Calculated properties

aqueous oxidation of the Si-Ge bond of SiH2(GeH3)-GeH3 (a cluster model of SiGe) by peracetic acid with HF, extra explicit H2O: 3, etchant: 1 M and preassociated, oxidation: single-step by r2SCAN-D4/SMD//B3LYP-D4 (remark: this method missed its lab check; ωB97M-V's barriers for Ge and SiGe are far above those from measured etch rates) -> Gibbs free energy barrier at 25 °C (largest rise from the reactants or any preceding minimum) 81.5 kJ mol⁻¹, log10 of the reaction rate per bond in 1/s from the Eyring equation at 25 °C with the preassociated etchant complex at 1 M -1.5
normal Ge-Ge bond near the interface between nitrided GeO<sub>2</sub> and Ge(001), 1.1 Å into the Ge from interface 2, total charge 0, reaction: among the atoms of Ge-Ge + H2O, a step that breaks Ge-Ge and O-H and forms Ge-H and Ge-H by r2SCAN + harmonic transition-state theory (remark: one path at one site in one model; a more direct path may be much lower; only H's modes are counted; no tunnelling; not checked against measurements) -> ratio of forward rate constants for H and D, k<sub>f</sub>(H)/k<sub>f</sub>(D), at 125 °C 5.1, ratio of forward rate constants for H and D, k<sub>f</sub>(H)/k<sub>f</sub>(D), at 400 °C 2.7, kinetic isotope effect on the reverse rate constant, k<sub>H</sub>/k<sub>D</sub>, at 125 °C 1.8, kinetic isotope effect on the reverse rate constant, k<sub>H</sub>/k<sub>D</sub>, at 400 °C 1.6